First-principles data

Calculations on Sc substituting for Nb in Nb2Zn3Ga in R-3m (1 in 8) with PET-OMat-S (machine-learned potential) yield an energy of substitution of -0.21 eV.

With PBEsol+DMFT, we obtain for O substituting for N in Co8N in Fm-3m (1 in 4) a max. long-lived d moment (PM state) of 1.330 μ_B and a largest instantaneous d-shell magnetic moment of 1.792 μ_B.

Calculations on Ge1 Pt1 U1 in Imm2, #44 with PET-OMat-S (machine-learned potential) yield a formation energy per atom of -0.64 eV atom⁻¹.

Calculations on SrCaAg2O4 in P-1 with r2SCAN yield a formation energy per atom of -1.73 eV atom⁻¹.

Calculations on Cd1 N2 Si1 (010) in Pna2₁, #33 (13.3 Å film) with r2SCAN+SOC yield an ionization potential (IP) of 5.70 eV.

With BEEF-vdW, we obtain for a substitutional In impurity at the Ga site (InGa) in Au2 Ga1 Sn2 in Cmc2₁, #36 (1 in 6) a density of electronic states g(E) within roughly 0.4 eV on either side of the Fermi level of 0.299 states/eV per atom.

Calculations on a neutral Ge vacancy (site 2 of 8) in Sn7SiGe8 in P1 (32-atom cell, from the pure elements) with PBEsol (remark: doubtful) yield a ΔE_f of 0.71 eV.

Calculations on a substitutional Pd impurity at the Rh site (PdRh) in Nb1 Ni2 Rh1 in Pmmn, #59 (1 in 8) with PBEsol yield an energy of substitution of 0.31 eV.

With PBEsol, we obtain for a substitutional W impurity at the vanadium site (W_V) in Ga1 Ru1 V1 in I4mm, #107 (1 in 9) an energy of substitution of 0.92 eV.

With HSE06, we obtain for a (001) film of Mo2 Nb2 Zr1 (about 9 Å thick (on the ordered crystal's own axes), with W for the outermost Mo) a density of electronic states g(E) within roughly 0.2 eV on either side of the Fermi level of 0.904 states/eV per atom.

With PBEsol, we obtain for Mg1 Pb1 Sn1 Te4 Zn1 in P2/m, #10 (remark: doubtful: the cell and its end members may not have kept one structure) a ΔE_mix vs. P2/m Mg₂PbSnTe₄ and P2/m Zn₂PbSnTe₄ of 7.832 meV atom⁻¹.

Calculations on a substitutional C impurity at the B site (CB) (site 3 of 3) in gadolinium tetraboride (GdB₄) in P4/mbm, #127 (1 in 32) with HSE06 (remark: doubtful: it includes the strain energy of another functional's geometry) yield an energy of substitution of 1.52 eV.

With r2SCAN, we obtain for a neutral Pd-on-Si antisite defect (PdSi) (next to 4 Ni, 4 Pd and 1 Pt) in Ni2 Pd1 Pt1 Si2 in P4mm, #99 (24-atom cell, from the pure elements) a ΔE_f of 2.93 eV.

With r2SCAN, we obtain for a neutral missing O atom (VO) (site 1 of 2) in K4 O5 Rh1 in I4, #79 (30-atom cell, from the pure elements) a ΔE_f of 0.86 eV.

Calculations on a substitutional Cl impurity at the S site (ClS) (4-fold site) in Mn1 S4 Sc2 in C2/m, #12 (1 in 16) with HSE06 yield a calculated maximum gap around the Fermi energy of 1.772 eV and a calculated E_gap (HOMO-LUMO) of 0.000 eV.

Calculations on a neutral Ga-on-Co antisite in Co3Ga3Ge in R-3m (28-atom cell, from the pure elements) with HSE06 (remark: doubtful: it includes the strain energy of another functional's geometry) yield a ΔE_f of 1.79 eV.

Calculations on Na3Ca2TaO6 in Fddd with HSE06 yield a calculated maximum gap around the Fermi energy of 5.899 eV and a calculated E_gap (HOMO-LUMO) of 5.899 eV.

Calculations on a substitutional Si impurity at the Te site (SiTe) in Sb2 Se2 Te1 in R3m, #160 (25% Si) with HSE06+D3(BJ) (remark: doubtful: the run may have ended in a false, metastable or unconverged electronic or spin state) yield a calculated E_gap (HOMO-LUMO) of 0.000 eV.

With HSE06, we obtain for a (001) film of Ge1 S2 Sc3 (about 11 Å thick ({110} on the underlying cubic axes)) a density of electronic states g(E) within roughly 0.2 eV on either side of the Fermi level of 0.323 states/eV per atom.

With r2SCAN, we obtain for Y2Ag2TeS3 in Cm a mean interatomic distance between sulfur and its 5 nearest neighbouring atoms of 2.727 angstrom and a mean interatomic distance between tellurium and its 5 nearest neighbouring atoms of 2.947 angstrom.

Calculations on 2H-barium nickelate (112̄0) (11.2 Å film) with optB88-vdW yield a CBM depth below vacuum of 3.91 eV.

Calculations on As substituting for Te (site 2 of 3) in In4HgTe3 in P2/c (1 in 12) with r2SCAN yield an energy of substitution of 0.58 eV.

Calculations on Al3 As2 Sb1 in Imm2, #44 with PBEsol yield a maximum zone-centre vibrational frequency of the computational cell of 350.4 1/cm.

Calculations on Y2AgCu4Ga3 in C222 with r2SCAN yield a density of electronic states g(E) within roughly 0.4 eV on either side of the Fermi level of 0.503 states/eV per atom.

Calculations on the (110) surface of NbW4 in C2/m (12.7 Å film) with LDA yield a WF of 4.72 eV.

Calculations on Bi3 In1 S6 in P2₁/m, #11 with PBEsol yield a lattice parameter along the a axis of 9.136 angstrom, a unit cell dimension b of 3.950 angstrom, a c-axis length of 13.10 angstrom, a crystallographic density D_x of 6.564 g/cc, an average nearest-neighbour interatomic distance of 2.599 angstrom and a conventional unit cell angle β of 91.70 °.

Calculations on the (10-10) surface of CoPdSb2 in P-3m1 (13.7 Å film) with HSE06 (remark: doubtful: it includes the strain energy of another functional's geometry) yield a surface energy γ of 0.94 J m-2.

With HSE06, we obtain for a substitutional Ce impurity at the Sr site (Ce_Sr) (6-fold site) in strontium orthovanadate (Sr₃V₂O₈) in R3̄m, #166 (1 in 6) a calculated E_gap (HOMO-LUMO) of 0.000 eV, a net μ_spin per cell of 2 μ_B and a largest single-site spin moment (m_max) of 0.994 μ_B.

With PET-OMat-S (machine-learned potential), we obtain for Al1 La3 Zn2 in P4/mmm, #123 a lowest optical phonon frequency at Γ (imaginary shown as negative) of 62.11 1/cm.

Calculations on As1 C2 Ga1 Ti4 (112̄0) in P6̄m2, #187 (7.7 Å film) with HSE06 yield a WF of 3.67 eV.

With PET-OMAD-S (machine-learned potential), we obtain for Cl substituting for S (site 4 of 4) in Pb6SnS7 in Immm (1 in 14) an energy of substitution of -0.39 eV.

With PBEsol, we obtain for a (001) film of Au2 Zn4 Zr3 (about 14 Å thick ({10-11} on the underlying hexagonal axes)) a calculated band gap of 0.00 eV.